DFT results

r2SCAN+rVV10 gives one Mn atom on free-standing pristine monolayer h-BN, at 4% biaxial tension (as adsorbed) a Bader charge of Mn of 0.05 e, a local magnetic moment on the Mn atom from Hirshfeld partitioning of 5.01 Bohr magnetons, a total spin magnetic moment of 5 Bohr magnetons, a shortest manganese–nitrogen distance of 3.44 Å and a shortest manganese–boron distance of 3.69 Å.